Calculated properties

When Sr3Y2BiCu3FeO12 (Amm2) is calculated with HSE06, the max abs(m) in Fe atomic spheres is 3.78 μ_B, the max abs(m) in Cu atomic spheres is 0.69 μ_B and the max abs(m) in O atomic spheres is 0.21 μ_B.

We ran HSE06 on Cs<sub>2</sub>CuNiCl<sub>6</sub> (I4/mmm, #139) and found that its max abs(m) in Ni atomic spheres is 1.66 μ_B and its max abs(m) in Cu atomic spheres is 0.61 μ_B.

When Ce<sub>2</sub>AcUO<sub>8</sub> (Pmmm, #47) is calculated with HSE06, the max abs(m) in U atomic spheres is 0.88 μ_B.

When C2H7FeO8P (P21/c) is calculated with HSE06, the max abs(m) in Fe atomic spheres is 3.49 μ_B.

We ran HSE06 on Ba<sub>3</sub>LaY<sub>2</sub>Cu<sub>6</sub>O<sub>14</sub> (Fmm2, #42) and found that its max abs(m) in Cu atomic spheres is 0.68 μ_B.

We ran HSE06 on Ba3Ti2VO9 (C2/m) and found that its max abs(m) in V atomic spheres is 0.78 μ_B.

We ran HSE06 on Sr<sub>2</sub>FeO<sub>3</sub>I (P4/nmm, #129) and found that its max abs(m) in Fe atomic spheres is 3.81 μ_B and its max abs(m) in O atomic spheres is 0.20 μ_B.

We ran HSE06 on ScCrBr<sub>6</sub> (P-31c, #163) and found that its max abs(m) in Cr atomic spheres is 2.92 μ_B.

When nickel metasilicate (NiSiO<sub>3</sub>) (C2/c, #15) is calculated with HSE06, the max abs(m) in Ni atomic spheres is 1.74 μ_B and the max abs(m) in O atomic spheres is 0.10 μ_B.

When RbZn2MnCl8 (P-1) is calculated with HSE06, the max abs(m) in Mn atomic spheres is 3.79 μ_B.

When CsAg<sub>2</sub>MnBr<sub>8</sub> (P-1, #2) is calculated with HSE06, the max abs(m) in Mn atomic spheres is 4.53 μ_B.

We ran HSE06 on FeSn<sub>2</sub>F<sub>6</sub> (P-1, #2) and found that its max abs(m) in Fe atomic spheres is 3.47 μ_B.

We ran HSE06 on (VO)2(SeO3)2·5H2O (C2/c) and found that its max abs(m) in V atomic spheres is 0.72 μ_B.

We ran HSE06 on K<sub>3</sub>PaF<sub>7</sub> (Cm, #8) and found that its max abs(m) in Pa atomic spheres is 0.79 μ_B.

When MnV<sub>2</sub>Br<sub>6</sub> (C2/m, #12) is calculated with HSE06, the max abs(m) in Mn atomic spheres is 4.54 μ_B and the max abs(m) in V atomic spheres is 2.58 μ_B.

We ran HSE06 on BaPtAsO<sub>6</sub> (P312, #149) and found that its max abs(m) in Pt atomic spheres is 0.33 μ_B and its max abs(m) in O atomic spheres is 0.20 μ_B.